bare Pt(111), ordered monolayer of the alcohol C18H38O (R-OH → RO* + ½ H2, R = octadecyl), 3.75 molecules per nm², 1 per cell by rev-vdW-DF2 (remark: this kind of calculation missed its lab check; such tilts were far too large) → tilt of the tails from the surface normal 48 degrees
(111) face of bare gold, ordered monolayer of the carboxylic acid C7HF5O2 (R-COOH → RCOO* + ½ H2, R = pentafluorophenyl), coverage 2.75 molecules nm⁻², 1 per surface cell by rev-vdW-DF2 (remark: this kind of calculation missed its lab check; such tilts were far too large; without the herringbone reconstruction) → tilt of the tails from the surface normal 55 degrees
adsorbate-free NiAl(110), ordered monolayer of the amine C8H19N (R-NH2 → RNH2*, R = octyl), coverage 4.33 molecules nm⁻², 1 per surface cell by rev-vdW-DF2 (remark: this kind of calculation missed its lab check; such tilts were far too large) → tilt of the tails from the surface normal 34 degrees
(111) face of bare nickel, ordered monolayer of the sulfonic acid C4H10O3S (R-SO3H → RSO3* + ½ H2, R = butyl), coverage 3.21 molecules nm⁻², 1 per surface cell by rev-vdW-DF2 (remark: this kind of calculation missed its lab check; such tilts were far too large) → tilt of the tails from the surface normal 51 degrees
adsorbate-free AlN(10-10), ordered monolayer of the carboxylic acid C13H26O2 (R-COOH → RCOO* + H*, R = dodecyl, H* on a surface anion), coverage 3.24 molecules nm⁻², 1 per surface cell by rev-vdW-DF2 (remark: this kind of calculation missed its lab check; such tilts were far too large) → tilt of the tails from the surface normal 52 degrees
(111) face of bare silver, ordered monolayer of the phosphonic acid C7H9O3P (R-PO(OH)2 → RPO3H* + ½ H2, R = benzyl), coverage 3.47 molecules nm⁻², 1 per surface cell by rev-vdW-DF2 (remark: this kind of calculation missed its lab check; such tilts were far too large) → tilt of the tails from the surface normal 65 degrees
adsorbate-free GaN(10-10), ordered monolayer of the phosphonic acid C10H6F17O3P (R-PO(OH)2 → RPO3H* + H*, R = 1H,1H,2H,2H-perfluorodecyl, H* on a surface anion), coverage 2.03 molecules nm⁻², 1 per surface cell by rev-vdW-DF2 (remark: this kind of calculation missed its lab check; such tilts were far too large; protons moved, so the layer isn't quite the equation's product) → tilt of the tails from the surface normal 63 degrees
adsorbate-free RuAl(110), ordered monolayer of the carboxylic acid C12H24O3 (R-COOH → RCOO* + ½ H2, R = 11-hydroxyundecyl), coverage 3.99 molecules nm⁻², 1 per surface cell by rev-vdW-DF2 (remark: this kind of calculation missed its lab check; r2SCAN+rVV10's magnetism here may be an artefact; such tilts were far too large) → tilt of the tails from the surface normal 47 degrees